## MnCu3 (R-3m)
optB88-vdW+SOC results
remark: not the ground state
DOS within ~0.2 eV of E_F: 0.622 states/eV per atom
largest atomic spin magnetic moment: 3.314 μB
magnitude of the largest atomic orbital magnetic moment: 0.007 μB

## CaSr2BaTe4 (P2/m), biaxially strained by +1% in the (100) plane, cell otherwise fixed
r²SCAN results
lowest zone-center optical phonon frequency (negative if imaginary): 48.50 cm⁻¹
mean clamped-ion dielectric constant: 5.427
directionally averaged long-wavelength refractive index: 2.330

## Ag4TiTe4 (I-42m), -4.5% biaxial strain in the (110) plane, other dimensions held
HISS+SOC results
calculated electronic band gap: 1.50 eV

## HgCdSTe (Cm)
LDA results
volume per atom: 28.8 A^3/atom